formula & symmetry & system & method & remark & transition level above valence band (+3/+2) [eV] & transition level below conduction band (+3/+2) [eV] & transition level above valence band (+2/0) [eV] & transition level below conduction band (+2/0) [eV] & transition level above valence band (0/-1) [eV] & transition level below conduction band (0/-1) [eV] \\
\hline
CClLaN2 & P21/m, no. 11 & N_i defect & r2SCAN with HSE06 band edges & further charges may be stable & 0.47 & 4.19 & 1.22 & 3.44 & 1.96 & 2.70 \\